DFT results

PBEsol gives the (001) surface of AgSnMnTe3 (P21/m) (9.3 Å film) a magnetic moment of 0.67 μ_B/atom.

r2SCAN gives ordered Sr₁.₅Ca₀.₅Au₃Ag (#22) an average volume per atom of 24.9 Å^3/atom.

PBEsol gives a neutral Zn_Ga center (site 5 of 6) in ZnGa₆SnN₈ (#6) (32-atom cell, from the pure elements) a ΔE_f of 2.04 eV.

r2SCAN predicts that MoMnGaC (P-3m1) has a magnetic moment of 0.60 μ_B/atom.

PBEsol gives Al substituting for Co in Mg2RuCoSb2 (C2/c) (1 in 4) a substitutional energy of 0.37 eV.

BLYP gives VCoNi₃Si₇ (#38) a density of states N(E) averaged over approximately E_F ± 0.4 eV of 0.396 states/eV per atom.

HSE06 gives IrPdSi₂(010) surface (#26) (12.1 Å film) (remark: doubtful) an E_vac − E_F of 4.34 eV.

PBEsol gives a Zn_Ga center (site 1 of 3) in Ca₂Pt₃InGa₄ (#21) (1 in 12) a substitutional energy of 0.43 eV.